DFT results

[optB88-vdW//r²SCAN+rVV10] p(2×2) asymmetric-dimer structure of clean Ge(100), B2H6 adsorbed, surface cell area 1.28 nm² (remark: not checked against measurements): E_ads of the molecule (negative = bound) = -0.38 eV
[optB88-vdW//r²SCAN+rVV10] Cu (111), bare, (cyclopentadienyl)tris(dimethylamido)hafnium adsorbed on a full inhibitor layer of HCOOH (bound by HCOOH → CHO2* + ½ H2; 6.7 per nm²), surface cell area 1.48 nm² (remark: not checked against measurements): E_ads of the molecule (negative = bound) = -1.15 eV
[r²SCAN+rVV10] amorphous SiO₂ with 4.1×10¹⁴ OH/cm², MoO2Cl2 adsorbed on a full inhibitor layer of dichlorodimethylsilane (bound by SiMe2Cl2 + H* → SiC2H6Cl* + HCl; 2.8 per nm²), less one molecule per cell,, surface cell area 1.45 nm² (remark: not checked against measurements; one patch of a glass that a learned potential made; the slab has a lower form): E_ads of the molecule (negative = bound) = -0.71 eV
[optB88-vdW//r²SCAN+rVV10] bare TiN(100), bis(tert-butylimido)bis(dimethylamido)molybdenum adsorbed on a full inhibitor layer of 3-hexyne (bound by hexyne → C6H9* + ½ H2; 2.8 per nm²), 1.78 nm² cell (remark: not checked against measurements; its electronic state is in doubt): E_ads of the molecule (negative = bound) = -0.98 eV
[optB88-vdW//r²SCAN+rVV10] Ru (101̄0), bare, H2 adsorbed, surface cell area 0.92 nm² (remark: not checked against measurements; its electronic state is in doubt; r2SCAN+rVV10's magnetism here may be an artefact; the adsorbed molecule has a nearly broken bond): E_ads of the molecule (negative = bound) = -0.52 eV
[r²SCAN+rVV10] Mo (110), bare, Mo(CO)6 adsorbed on a full inhibitor layer of 1-octanethiol (bound by OctSH → C8H17S* + ½ H2; 5.9 per nm²), less one molecule per cell,, surface cell area 1.54 nm² (remark: not checked against measurements; the reference layer relaxed to a lower form): E_ads of the molecule (negative = bound) = -0.44 eV
[r²SCAN+rVV10] W (110), bare, HfCl4 adsorbed on a full inhibitor layer of hexanethiol (bound by HexSH → C6H13S* + ½ H2; 6.1 per nm²), less one molecule per cell,, surface cell area 1.48 nm² (remark: not checked against measurements; the reference layer relaxed to a lower form): E_ads of the molecule (negative = bound) = -0.47 eV
[r²SCAN+rVV10] amorphous Al₂O₃ with 7.2×10¹⁴ OH/cm², (diethylamino)trimethylsilane adsorbed, surface cell area 1.11 nm² (remark: not checked against measurements; one patch of a glass that a learned potential made; the slab has a lower form): E_ads of the molecule (negative = bound) = -1.09 eV
[HSE06-D3(BJ)//r²SCAN+rVV10] Cu native-oxide surrogate, Cu₂O(100) with 5.6 bridging OH per square nanometer, HfCl4 adsorbed on a full inhibitor layer of aniline (bound by aniline + OH* → C6H6N* + H2O; 4.2 per nm²), less one molecule per cell,, surface cell area 1.43 nm² (remark: not checked against measurements): E_ads of the molecule (negative = bound) = -1.41 eV
[optB88-vdW//r²SCAN+rVV10] amorphous HfO2 with 6.7 OH per nm², H2O adsorbed on a full inhibitor layer of butanethiol (bound by BuSH + OH* → C4H9S* + H2O; 3.3 per nm²), 1.19 nm² cell (remark: r2SCAN+rVV10 missed its lab check on layers' densities and losses; one patch of a glass that a learned potential made): E_ads of the molecule (negative = bound) = -0.59 eV
[r²SCAN+rVV10] bare Co(0001), (dimethylamino)trimethylsilane adsorbed, 0.84 nm² cell: E_ads of the molecule (negative = bound) = -1.08 eV
[HSE06-D3(BJ)//r²SCAN+rVV10] amorphous Si₃N₄, surface groups: 4.3 NH₂/nm² + 4.3 NH/nm², dicarbonyl(methylcyclopentadienyl)(nitrosyl)molybdenum adsorbed on a full inhibitor layer of acetic acid (bound by AcOH + NH2* → C2H3O2* + NH3; 4.3 per nm²), surface cell area 1.16 nm² (remark: not checked against measurements; one patch of a glass that a learned potential made; the slab has a lower form): E_ads of the molecule (negative = bound) = -0.88 eV
[rev-vdW-DF2//r²SCAN+rVV10] amorphous MoO₃ with an OH density of 4.1 nm⁻², as a model of native Mo oxide, HfCl4 adsorbed on a full inhibitor layer of butylphosphonic acid (bound by BuPO3H2 + OH* → PC4H10O3* + H2O; 3.4 per nm²), less one molecule per cell,, surface cell area 1.46 nm² (remark: not checked against measurements; includes a rearrangement of the surface; one patch of a glass that a learned potential made; the reference layer relaxed to a lower form): E_ads of the molecule (negative = bound) = -0.98 eV
[r²SCAN+rVV10] clean C54-TiSi₂(001), HfCl4 adsorbed on a full inhibitor layer of pyridine (bound by pyridine → C5H4N* + H*; 3.8 per nm²), less one molecule per cell,, surface cell area 1.57 nm² (remark: not checked against measurements; the slab has a lower form): E_ads of the molecule (negative = bound) = -1.07 eV
[ωB97M-V//r²SCAN+rVV10] amorphous TiO₂ with 4.1×10¹⁴ OH/cm², H2 adsorbed on a full inhibitor layer of (dimethylamino)trimethylsilane (bound by SiMe3(NMe2) + H* → SiC3H9* + C2H7N; 3.4 per nm²), surface cell area 1.46 nm² (remark: r2SCAN+rVV10 missed its lab check on layers' densities and losses; one patch of a glass that a learned potential made): E_ads of the molecule (negative = bound) = -0.13 eV